MgZnW2O8 (P2), chlorine substituting for oxygen (site 3 of 4), 1-in-16 replacement by DFT (PBE) → total spin magnetic moment of the cell 1 μ_B, largest on-site spin moment 0.653 μ_B
Zr2GeSiS2 (P-4m2), neutral vacant zirconium site, 24 atoms/cell by MS2 (remark: doubtful) → total spin magnetic moment of the cell 0.404 μ_B, largest on-site spin moment 0.023 μ_B
In2Ga9GeAs12 (P3m1), middle impurity pair by r2SCAN meta-GGA (remark: doubtful) → total spin magnetic moment of the cell 0.213 μ_B, largest on-site spin moment 0.019 μ_B
Si3Ge2Sn (P3m1), neutral hydrogen interstitial, 24 atoms/cell by DFT (PBE) (remark: doubtful) → total spin magnetic moment of the cell 0.003 μ_B, largest on-site spin moment 0.000 μ_B
CdZnSSe (P3m1), copper substituting for zinc, 1-in-9 replacement by DFT (PBE) (remark: doubtful) → total spin magnetic moment of the cell 0.487 μ_B, largest on-site spin moment 0.112 μ_B
matlockite (PbFCl) (P4/nmm), indium substituting for lead, 12.5% In-doped, under -1.5% (001) epitaxial strain by DFT-LDA (remark: doubtful: it relaxed to a cell whose proportions differ from the given one's by over 8%) → total spin magnetic moment of the cell 1 μ_B, largest on-site spin moment 0.673 μ_B
K4ZnP2 (R-3m), neutral vacant potassium site (10-fold site), 28-atom supercell at +1% (0001) epitaxial strain by DFT (PBE) → total spin magnetic moment of the cell 0.992 μ_B, largest on-site spin moment 0.155 μ_B
Cu2InAlO4 (P-3m1), lead substituting for aluminum, 1-in-4 replacement by DFT (PBE) (remark: doubtful) → total spin magnetic moment of the cell 0.124 μ_B, largest on-site spin moment 0.016 μ_B
In3AlP3As (Pm), neutral vacant indium site (site 1 of 3), 32 atoms/cell by PBE+D3(BJ) (remark: doubtful: the moment doesn't fit the electron count, so bands are partly filled on this k-mesh) → total spin magnetic moment of the cell 1.35 μ_B, largest on-site spin moment 0.270 μ_B
Mo2S2SeTe (P3m1), neutral vacant selenium site, 24 atoms/cell by DFT-LDA → total spin magnetic moment of the cell 0.004 μ_B, largest on-site spin moment 0.001 μ_B
HfGeTe4 (Cmc2_1), neutral vacant germanium site, 36 atoms/cell by PBE+D3(BJ) (remark: doubtful: the moment doesn't fit the electron count, so bands are partly filled on this k-mesh) → total spin magnetic moment of the cell 0.515 μ_B, largest on-site spin moment 0.092 μ_B
SiGe (Cm), cobalt substituting for silicon (site 4 of 6), 8.33% Co substitution by DFT (PBE) (remark: doubtful) → total spin magnetic moment of the cell 0.926 μ_B, largest on-site spin moment 0.634 μ_B
GeSi3O8 (Cmmm), Ag substituting for Si (site 2 of 2), 1 in 6 by DFT (PBE) (remark: doubtful) → total spin magnetic moment of the cell 0.500 μ_B, largest on-site spin moment 0.175 μ_B
WMoS2Te2 (P3m1), phosphorus substituting for sulfur (next to 3 W), 25% P substitution by PBE+rVV10L (remark: doubtful) → total spin magnetic moment of the cell 0.001 μ_B, largest on-site spin moment 0.000 μ_B
MoSSe, Cl substituting for Se in a sheet, 14.3% Cl by DFT (PBEsol) → total spin magnetic moment of the cell 1 μ_B, largest on-site spin moment 0.234 μ_B
Ba2SrWO6 (R-3), neutral vacant barium site, 30 atoms/cell by DFT (PBEsol) → total spin magnetic moment of the cell 1.994 μ_B, largest on-site spin moment 0.266 μ_B